Simulation summary

Boltzmann equation in r2SCAN predicts that beta-O8P2Zn3 (temperature: 300) has a mean lattice thermal conductivity at 300 K by the Boltzmann equation in r2SCAN of 1.40 W/(m K), a lattice thermal conductivity in its worst direction at 300 K by the Boltzmann equation in r2SCAN of 1.30 W/(m K), a ratio of the best direction's lattice thermal conductivity to the worst's at 300 K by the Boltzmann equation in r2SCAN of 1.23, a mean width of the phonons, as a share of their frequency, at 300 K by the Boltzmann equation in r2SCAN of 4.86 % and a share of the lattice thermal conductivity that is tunnelling between modes at 300 K by the Boltzmann equation in r2SCAN of 43.04 %.
Boltzmann equation in r2SCAN predicts that Heusler Fe2SiTi (temperature: 300) has a mean lattice thermal conductivity at 300 K by the Boltzmann equation in r2SCAN of 78.60 W/(m K), a lattice thermal conductivity in its worst direction at 300 K by the Boltzmann equation in r2SCAN of 78.60 W/(m K), a ratio of the best direction's lattice thermal conductivity to the worst's at 300 K by the Boltzmann equation in r2SCAN of 1.00, a mean width of the phonons, as a share of their frequency, at 300 K by the Boltzmann equation in r2SCAN of 0.10 % and a share of the lattice thermal conductivity that is tunnelling between modes at 300 K by the Boltzmann equation in r2SCAN of 0.00 %.
Boltzmann equation in r2SCAN predicts that monoclinic AlCrN4O2P2 (No. 11) (temperature: 300, grain: 20) (remark: without scattering by spins) has a mean lattice thermal conductivity at 300 K by the Boltzmann equation in r2SCAN of 62.51 W/(m K), a lattice thermal conductivity in its worst direction at 300 K by the Boltzmann equation in r2SCAN of 36.41 W/(m K), a ratio of the best direction's lattice thermal conductivity to the worst's at 300 K by the Boltzmann equation in r2SCAN of 2.47 and a mean lattice thermal conductivity in r2SCAN at 300 K in grains of 20 nm of 13.0 W/(m K).
Boltzmann equation in r2SCAN predicts that hexagonal Be9N2O6 (No. 194) (temperature: 300, grain: 20) has a mean lattice thermal conductivity at 300 K by the Boltzmann equation in r2SCAN of 112.10 W/(m K), a mean width of the phonons, as a share of their frequency, at 300 K by the Boltzmann equation in r2SCAN of 0.33 %, a share of the lattice thermal conductivity that is tunnelling between modes at 300 K by the Boltzmann equation in r2SCAN of 1.07 % and a mean lattice thermal conductivity in r2SCAN at 300 K in grains of 20 nm of 29.9 W/(m K).
Boltzmann equation in r2SCAN predicts that tetragonal Cd2SSe (No. 122) (temperature: 300) has a mean lattice thermal conductivity at 300 K by the Boltzmann equation in r2SCAN of 7.94 W/(m K), a lattice thermal conductivity in its worst direction at 300 K by the Boltzmann equation in r2SCAN of 7.90 W/(m K), a ratio of the best direction's lattice thermal conductivity to the worst's at 300 K by the Boltzmann equation in r2SCAN of 1.02, a mean width of the phonons, as a share of their frequency, in r2SCAN at 300 K of 2.2 % and a share of the lattice thermal conductivity that is tunnelling between modes at 300 K by the Boltzmann equation in r2SCAN of 1.70 %.
When Al2O5Si (Pnnm) is measured, the thermal conductivity is 7.58 W/(m K) (andalusite, 293 K). Boltzmann equation in r2SCAN gives andalusite (Al2O5Si) (temperature: 300, grain: 20) a mean lattice thermal conductivity at 300 K by the Boltzmann equation in r2SCAN of 11.22 W/(m K), a lattice thermal conductivity in its worst direction at 300 K by the Boltzmann equation in r2SCAN of 7.43 W/(m K), a ratio of the best direction's lattice thermal conductivity to the worst's at 300 K by the Boltzmann equation in r2SCAN of 1.94, a mean width of the phonons, as a share of their frequency, at 300 K by the Boltzmann equation in r2SCAN of 1.81 %, a share of the lattice thermal conductivity that is tunnelling between modes at 300 K by the Boltzmann equation in r2SCAN of 7.31 % and a mean lattice thermal conductivity in r2SCAN at 300 K in grains of 20 nm of 4.4 W/(m K).
Boltzmann equation in r2SCAN gives orthorhombic AlAsGe2O8 (No. 71) (temperature: 300, grain: 20) a mean lattice thermal conductivity at 300 K by the Boltzmann equation in r2SCAN of 32.41 W/(m K), a lattice thermal conductivity in its worst direction at 300 K by the Boltzmann equation in r2SCAN of 28.27 W/(m K), a ratio of the best direction's lattice thermal conductivity to the worst's at 300 K by the Boltzmann equation in r2SCAN of 1.39, a mean width of the phonons, as a share of their frequency, at 300 K by the Boltzmann equation in r2SCAN of 0.88 %, a share of the lattice thermal conductivity that is tunnelling between modes at 300 K by the Boltzmann equation in r2SCAN of 1.43 % and a mean lattice thermal conductivity in r2SCAN at 300 K in grains of 20 nm of 9.5 W/(m K).
Boltzmann equation in r2SCAN+rVV10 gives monoclinic GaInSe2Te3 (No. 8) (temperature: 300) a mean lattice thermal conductivity at 300 K by the Boltzmann equation in r2SCAN of 1.99 W/(m K), a lattice thermal conductivity in its worst direction at 300 K by the Boltzmann equation in r2SCAN of 0.67 W/(m K), a ratio of the best direction's lattice thermal conductivity to the worst's at 300 K by the Boltzmann equation in r2SCAN of 6.12, a mean width of the phonons, as a share of their frequency, at 300 K by the Boltzmann equation in r2SCAN of 1.93 % and a share of the lattice thermal conductivity that is tunnelling between modes at 300 K by the Boltzmann equation in r2SCAN of 3.81 %.
Boltzmann equation in r2SCAN+rVV10 gives orthorhombic AgBaDyTe3 (No. 63) (temperature: 300) a mean lattice thermal conductivity at 300 K by the Boltzmann equation in r2SCAN of 1.37 W/(m K), a lattice thermal conductivity in its worst direction at 300 K by the Boltzmann equation in r2SCAN of 0.94 W/(m K), a ratio of the best direction's lattice thermal conductivity to the worst's at 300 K by the Boltzmann equation in r2SCAN of 2.05, a mean width of the phonons, as a share of their frequency, in r2SCAN with dispersion forces at 300 K of 2.2 % and a share of the lattice thermal conductivity that is tunnelling between modes in r2SCAN with dispersion forces at 300 K of 8.00 %.
Boltzmann equation in r2SCAN predicts that AlSi3C3N (P3m1) (temperature: 300) has a mean lattice thermal conductivity at 300 K by the Boltzmann equation in r2SCAN of 310.51 W/(m K), a lattice thermal conductivity in r2SCAN at 300 K in the worst direction of 229.5 W/(m K), a ratio of the best direction's lattice thermal conductivity to the worst's at 300 K by the Boltzmann equation in r2SCAN of 1.53, a mean width of the phonons, as a share of their frequency, at 300 K by the Boltzmann equation in r2SCAN of 0.15 % and a share of the lattice thermal conductivity that is tunnelling between modes at 300 K by the Boltzmann equation in r2SCAN of 0.04 %.
As measured, AlCuO2 (delafossite, R-3m) has a thermal conductivity of 3.5 W/(m K) (298 K, bulk material). Boltzmann equation in r2SCAN predicts that 2H-AlCuO2 (No. 194) (temperature: 300) has a mean lattice thermal conductivity at 300 K by the Boltzmann equation in r2SCAN of 63.07 W/(m K), a lattice thermal conductivity in r2SCAN at 300 K in the worst direction of 55.5 W/(m K), a ratio of the best direction's lattice thermal conductivity to the worst's at 300 K by the Boltzmann equation in r2SCAN of 1.41, a mean width of the phonons, as a share of their frequency, at 300 K by the Boltzmann equation in r2SCAN of 1.62 % and a share of the lattice thermal conductivity that is tunnelling between modes at 300 K by the Boltzmann equation in r2SCAN of 0.35 %.
Boltzmann equation in r2SCAN+rVV10 predicts that rhombohedral GaSeSi (No. 166) (temperature: 300) has a mean lattice thermal conductivity at 300 K by the Boltzmann equation in r2SCAN of 24.47 W/(m K), a lattice thermal conductivity in its worst direction at 300 K by the Boltzmann equation in r2SCAN of 2.38 W/(m K), a ratio of the lattice thermal conductivity in r2SCAN with dispersion forces at 300 K in the best direction to that in the worst of 14.9, a mean width of the phonons, as a share of their frequency, in r2SCAN with dispersion forces at 300 K of 0.6 % and a share of the lattice thermal conductivity that is tunnelling between modes at 300 K by the Boltzmann equation in r2SCAN of 0.17 %.
Boltzmann equation in r2SCAN+rVV10 gives tetragonal In4SnTe4 (No. 82) (temperature: 300) a mean lattice thermal conductivity at 300 K by the Boltzmann equation in r2SCAN of 2.71 W/(m K), a lattice thermal conductivity in its worst direction at 300 K by the Boltzmann equation in r2SCAN of 2.32 W/(m K), a ratio of the best direction's lattice thermal conductivity to the worst's at 300 K by the Boltzmann equation in r2SCAN of 1.25, a mean width of the phonons, as a share of their frequency, at 300 K by the Boltzmann equation in r2SCAN of 1.40 % and a share of the lattice thermal conductivity that is tunnelling between modes at 300 K by the Boltzmann equation in r2SCAN of 2.00 %.
Boltzmann equation in r2SCAN+rVV10 gives cubic Be4Se3Te (No. 215) (temperature: 300, grain: 20) a mean lattice thermal conductivity at 300 K by the Boltzmann equation in r2SCAN of 49.63 W/(m K), a lattice thermal conductivity in its worst direction at 300 K by the Boltzmann equation in r2SCAN of 49.63 W/(m K), a ratio of the best direction's lattice thermal conductivity to the worst's at 300 K by the Boltzmann equation in r2SCAN of 1.00, a mean width of the phonons, as a share of their frequency, at 300 K by the Boltzmann equation in r2SCAN of 0.26 %, a share of the lattice thermal conductivity that is tunnelling between modes at 300 K by the Boltzmann equation in r2SCAN of 0.40 % and a mean lattice thermal conductivity in r2SCAN with dispersion forces at 300 K in grains of 20 nm of 7.6 W/(m K).
Boltzmann equation in r2SCAN+rVV10 predicts that hexagonal InLiSi (No. 186) (temperature: 300) has a mean lattice thermal conductivity at 300 K by the Boltzmann equation in r2SCAN of 5.32 W/(m K), a lattice thermal conductivity in its worst direction at 300 K by the Boltzmann equation in r2SCAN of 4.59 W/(m K), a ratio of the best direction's lattice thermal conductivity to the worst's at 300 K by the Boltzmann equation in r2SCAN of 1.48, a mean width of the phonons, as a share of their frequency, in r2SCAN with dispersion forces at 300 K of 3.4 % and a share of the lattice thermal conductivity that is tunnelling between modes at 300 K by the Boltzmann equation in r2SCAN of 2.12 %.
Experiment gives Al2O3 (R-3c) a thermal conductivity of 29 W/(m K) (density 3800 kg/m3). Boltzmann equation in r2SCAN gives theta-Al2O3 (temperature: 300) a mean lattice thermal conductivity at 300 K by the Boltzmann equation in r2SCAN of 37.88 W/(m K), a lattice thermal conductivity in its worst direction at 300 K by the Boltzmann equation in r2SCAN of 28.17 W/(m K), a ratio of the best direction's lattice thermal conductivity to the worst's at 300 K by the Boltzmann equation in r2SCAN of 1.76, a mean width of the phonons, as a share of their frequency, at 300 K by the Boltzmann equation in r2SCAN of 0.71 % and a share of the lattice thermal conductivity that is tunnelling between modes at 300 K by the Boltzmann equation in r2SCAN of 1.17 %.